Crystal	Symmetry	Case	Method	Remark	Result
CH3CH2CH2CH3* dissociation to CH3CH2CH2CH2* + H* over the Ru/Si-terminated CsCl-type RuSi(110) slab	-	-	rev-vdW-DF2	not checked against measurements	reaction energy (each species adsorbed separately) 0.52 eV
amorphous In-Ga-Zn oxide (In:Ga:Zn = 2:1:2)	-	Ga atom (bonded to 5 O; 3.86 Å from the defect) at an O vacancy holding one H (charge +1; as H on metal; the missing O was bonded to 2 In and 2 Zn; nearest metals Zn at 1.8 Å, Zn at 1.9 Å, In at 2.2 Å, In at 2.6 Å and Ga at 3.4 Å)	HSE06 on r²SCAN geometries	such values missed their lab check; a learned potential made the glass	quadrupole coupling C_Q of ⁷¹Ga 12.0 MHz
zinc-blende AlP	F-43m	Sn on Al's site, charge +1, no free-carrier scattering	HSE06 (partly with r²SCAN force constants) + T-matrix and Boltzmann transport	the same calculation in r2SCAN missed its lab check on dopants that give free carriers; the defect's scattering is probably a little low	threshold defect concentration (lowering the lattice thermal conductivity at 300 K by 10%) 3.2e+18 cm⁻³; threshold defect concentration (lowering the lattice thermal conductivity at 300 K by 50%) 7.1e+19 cm⁻³
10-cation-layer free-standing (11-20) slab of hexagonal wurtzite AlN (P63mc)	-	H2O coverage of 4 per 27 Å² on each side	PBEsol on r²SCAN+rVV10 geometries	not checked against measurements	energy relative to the bulk wurtzite (P63mc) phase and free H2O at 0 K -373.5 meV per cation
TiO2:Sc (rutile, 2 Sc_Ti + 1 V_O in 8 f.u.)	-	Imm2 configuration, lowest in energy of those found, (001) film with biaxial strain η = -2%, axes in the ideal rutile setting, b ≥ a, single domain at T = 0 K and constant strain	GGA-PBEsol	the same calculation in r2SCAN+rVV10 missed its lab check; undoped rutile TiO2 comes out much too soft	mean static permittivity 38.4; static permittivity normal to the film 44.3; static permittivity along a 35.5; static permittivity along b 35.5; static permittivity along c 44.3
aqueous half-reaction [Fe(NH3)3(H2O)3]³⁺ + e⁻ ⇌ [Fe(NH3)3(H2O)3]²⁺	-	-	r²SCAN-D4/SMD//B3LYP-D4 with no outer waters and a literature proton hydration energy	the same calculation in ωB97M-V/SMD missed its lab check; the method's mean absolute error on like measurements is 0.26 V	standard reduction potential vs SHE 0.79 V
rearranged form of bare β-Si3N4(0001)	-	recoil ejection of N from the surface, kick 25° from the outward normal at a random open azimuth to the N atom, which has 2 N-Si bonds to the surface and is outermost, 1.50 nm² cell at 0 K	RPBE on r²SCAN geometries	not checked against measurements	frozen-atom removal energy (to take neutral N far away with every atom frozen) 7.21 eV
polar orthorhombic (Pca21) ZrO2 with Ti on 6.25% of the cation sites	-	(111)-oriented film at -2% epitaxial strain, biaxial, one Zr30Ti2O64 special quasirandom structure, uniform switching through the t-phase	r²SCAN	not checked against measurements	switching barrier 24.9 meV per formula unit; energy of the reversed state relative to the start, with the dopants left in place -2.6 meV per formula unit; spontaneous polarization (half the charge switched along c) 55.0 μC/cm²
pair of neutral Te and I atoms in vacuum	-	ΔE = E_pair − ΣE_atom, lowest electronic state identified	scalar-relativistic PBE0	not checked against measurements	interaction energy (0.35 Å apart) 9908.1 eV; interaction energy (0.4 Å apart) 6957.0 eV; interaction energy (0.45 Å apart) 5013.7 eV; interaction energy (0.5 Å apart) 3706.6 eV; interaction energy (0.6 Å apart) 2080.6 eV; interaction energy (0.7 Å apart) 1238.8 eV
transfer of Nb2I10 from the crystal to the gas phase	-	molecular crystal in the P-1 structure, primitive cell of 1 formula unit	r²SCAN-D4//rev-vdW-DF2	the same calculation in rev-vdW-DF2 missed its lab check on differences between like compounds	static sublimation energy (no vibrations) 161.6 kJ/mol; sublimation enthalpy at 298 K 156.7 kJ/mol; D4 dispersion part of the static sublimation energy 99.9 kJ/mol
fcc Cu Σ9 (221)[1-10] symmetrical tilt grain boundary containing Cl	-	Cu-site substitution, solute areal density 5.21 nm⁻²	PBEsol + Landauer transport	the same calculation in r2SCAN missed its lab check on pure metals' clean boundaries; the solute changed the boundary's structure	specific resistance added to the clean boundary's 0.639 fΩ m²; specific resistance 0.885 fΩ m²; mean electron reflection probability 50.2 %; Landauer conductance per area 0.5678 ×10¹⁵ S/m²
gas-phase dissociative electron attachment e⁻ + Fe(C4H6)(CO) → Fe(CO)⁻ + 1,3-C4H6	-	ligand: butadiene	ωB97M-V//ωB97X-D3(BJ)	not checked against measurements; spin-contaminated	thermochemical threshold energy at 0 K 1.36 eV
pair of neutral H and W atoms in vacuum	-	lowest state identified, atoms colliding head-on, vs. initial relative kinetic energy	scalar-relativistic r²SCAN	not checked against measurements; lacks spin-orbit coupling, which matters here	distance of closest approach (at 1 eV) 1.194 Å; distance of closest approach (at 3 eV) 1.118 Å; distance of closest approach (at 10 eV) 0.961 Å; distance of closest approach (at 30 eV) 0.765 Å; distance of closest approach (at 100 eV) 0.544 Å
Be substituting for Al at the 180° domain wall on (11-20) in wurtzite AlN	-	armchair inversion domain wall, charge state q = -1, areal defect density 1/(107 Å²), flat-wall motion	LDA on r²SCAN+rVV10 geometries	not checked against measurements	barrier for the same area of wall without the defect 1.946 eV
quartz (silica)	#154	fluorine atom occupying an oxygen lattice site next to a zirconium atom occupying a silicon lattice site, C1 geometry, q = +1	HSE06 at r²SCAN's lattice	-	bond length F-Si (at the defect) 1.577 Å
Co-doped Σ9 (114)[1-10] symmetric tilt grain boundary in bcc W	-	W-site substitution, solute areal density 1.17 nm⁻²	PBEsol + Landauer transport	the same calculation in r2SCAN missed its lab check on pure metals' clean boundaries; the functionals differ widely on the added resistance; what a magnetic solute adds depends strongly on the functional; the functionals differ on the solute's moment; may not be converged; its magnetic state is unsure	specific resistance of one spin channel alone (spin up) 2.62 fΩ m²; specific resistance of one spin channel alone (spin down) 2.62 fΩ m²
perovskite polymorph of BaSnO3	-	epitaxial (110) film at 0% misfit strain, C2/m symmetry, a_pc ≤ b_pc, single-domain state at 0 K, strain held fixed	LDA	not checked against measurements; its symmetry isn't settled	permittivity between fields of ±1 MV/cm (normal to the film) 20.5; polarization induced by 1 MV/cm (normal to the film) 1.72 μC/cm²; energy density stored at 1 MV/cm (normal to the film) 0.86 J/cm³
bare RuAl (110) substrate	-	surface Ru atom (bonded to 6 Al and 4 Ru, and to C and O of the adsorbate; 0.1 Å above the adsorbate-free surface's top heavy atom) beside intact adsorbed HCOOH, at a coverage of 1.00/nm²	RPBE ΔSCF on r²SCAN+rVV10 geometries	its lab check passed, but had no case like this; its calibration, in a metal, may not carry over; at best metastable, as a reacted form is lower	core-level Ru 3d5/2 binding energy (from the Fermi level, calibrated to one measured line) 279.18 eV
self-localized holes in the peroxide configuration (q = +2) in an amorphous Ga-Zn-O network with 5 Ga to every 1 Zn	-	on atoms within a few Å of an O site at the top of the valence band, originally bonded to Ga at 1.75 Å, Ga at 1.79 Å	HSE06	a learned potential made the glass; not checked against measurements, and a related check on crystals missed; one site in one model	transition level below conduction band (+2/0) 2.45 eV; transition level above valence band (+2/0) 0.87 eV
indium gallium zinc oxide (ZnInGaO4)	#160	tantalum atom occupying an indium lattice site, orientationally averaged, ordered configuration, 1×10²⁰ cm⁻³ defects in the +2 charge state, without scattering by free carriers	r²SCAN + T-matrix and Boltzmann transport	this method missed its lab check on dopants that give free carriers; the real, disordered material conducts heat much less well	lattice thermal conductivity at 300 K (with only the defect's mass change) 23.0 W/(m K)
amorphous oxide with a metal composition of In:Ga:Zn = 5:1:3	-	O atom (bonded to 2 In and 1 Ga; 3.26 Å from the defect) at interstitial H (charge +1; as a hydroxyl; nearest metals Zn at 2.4 Å, In at 2.6 Å, Ga at 2.6 Å, In at 2.8 Å and In at 3.1 Å)	LAK on r²SCAN geometries	such values missed their lab check; a learned potential made the glass	quadrupole coupling C_Q of ¹⁷O 4.09 MHz
gaseous ZrCpH2⁻	-	triplet, anion of: (cyclopentadienyl)dihydridozirconium	ωB97X-D3(BJ)	-	Hirshfeld spin population on each lone H on the central Zr 0.02
initially clean α-Al2O3(0001) after 1:2 replacement of oxygen by chlorine (2.9 O nm⁻² replaced)	-	reaction O(surface) + Cl2(g) → 2 Cl(surface) + 1/2 O2(g), simulation cell with a 1.37 nm² cross-section parallel to the surface	HSE06//r²SCAN+rVV10	not checked against measurements	mean reaction energy (from zero up to this coverage) -0.70 eV
bare MgO(100)	-	surface Mg atom (bonded to 5 O, and to F of the adsorbate; level with the adsorbate-free surface's top heavy atom) beside reacted F2 (split into 2 × F (on Mg)), coverage 0.71 per nm²	HSE06 ΔSCF on r²SCAN+rVV10 geometries	its lab check passed, but had no case like this; its calibration, in a metal, may not carry over; other products may be lower	core-level Mg 2p3/2 binding energy (from the vacuum level of the adsorbate-free surface, calibrated to one measured line) 54.28 eV
second transition state in the aqueous oxidation of the Ge-Si bond of Ge(SiH3)(OH)2-SiH3 (a cluster model of SiGe) by peracetic acid with HF	-	3 further explicit waters, etchant at 1 mol/L, its parts already together, multistep oxidation; at this point: Ge-O forms, Ge-Si breaks, O-O breaks and H transfer	ωB97M-V/SMD//B3LYP-D4	-	Ge-Si Wiberg bond order (bond to the leaving group) 0.64; intrinsic atomic orbital charge on the central Ge 0.71 e; intrinsic atomic orbital charge on the leaving Si 0.69 e; Ge-O Wiberg bond order (forming bond) 0.12
MoSi2	I4/mmm	off-center O on Si's site	r²SCAN + defect scattering theory	not checked against measurements; only the initial slope, as a whole at.% may add far less; may not be converged with the cell's size	residual resistivity in the dilute limit (averaged over directions) 124 μΩ cm per at.%; residual resistivity in the dilute limit (along a) 111 μΩ cm per at.%; residual resistivity in the dilute limit (along c) 149 μΩ cm per at.%
H_i in a-In-Ga-Zn-O (In:Ga:Zn = 2:1:3)	-	162-atom supercell, sample 3	HSE06	a learned potential made the glass; not checked against measurements; the RPA puts such levels lower in energy	transition level below conduction band (+1/-1, between each charge's most stable site, counting only the hydride at -1) -0.86 eV; transition level below conduction band (+1/-1, between each charge's most stable site) -0.65 eV
rhodium silicide (RhSi)	#62	germanium atom occupying a silicon lattice site	PBEsol + defect scattering theory	not checked against measurements; only the initial slope, as a whole at.% may add far less	residual resistivity in the dilute limit (averaged over directions) 9.21 μΩ cm per at.%
hydroxylated monoclinic HfO2(-111), with 2.3 terminal OH and 2.3 bridging OH per nm²	-	N atom (bonded to 2 C and Si, and to Hf of the surface) of intact adsorbed SiH(NMe2)3, coverage 0.76 per nm²	r²SCAN ΔSCF on r²SCAN+rVV10 geometries	its lab check passed, but had no case like this	core-level N 1s binding energy (from the vacuum level of the adsorbate-free surface, calibrated to one measured line) 404.08 eV
gas-phase reaction ZnH(OH) → ZnH + OH	-	-	PBE0-D3(BJ)	not checked against measurements	bond dissociation enthalpy at 298 K 411.4 kJ/mol; reaction entropy at 298 K and 1 bar 136 J/(mol K)
In-Zn-O in the amorphous phase (In:Zn at. ratio 1:1)	-	H atom (of a hydroxyl; nearest O at 0.993 and 1.67 Å; its O has Zn at 2.02 Å (which has 4 O), In at 2.19 Å (6 O)) at interstitial H (charge -1; as a hydroxyl; nearest metals Zn at 2.5 Å, Zn at 2.5 Å, Zn at 2.6 Å, In at 2.6 Å and In at 2.6 Å)	r²SCAN	such values missed their lab check, which had only other elements; a learned potential made the glass; metals trap two of the electrons, and in HSE06 such forms are almost never as stable as charge +1	quadrupole coupling C_Q of ²H 0.206 MHz; field-gradient asymmetry η 0.03
clean Mo(110) surface	-	reaction AlEt3 → AlEt2* + Et* (AlEt3 = triethylaluminium) at a full inhibitor layer of aniline (bound by aniline → C6H6N* + ½ H2; 2.6 per nm²), less one molecule per cell,, cell footprint 1.54 nm²	rev-vdW-DF2//r²SCAN+rVV10	not checked against measurements; an unconfirmed saddle	transition-state energy (relative to the separated reactants) -1.46 eV; activation barrier (from the adsorbed state) 0.40 eV; shift of the transition-state energy by the inhibitor (inhibited less uninhibited surface, each at its best site) 0.69 eV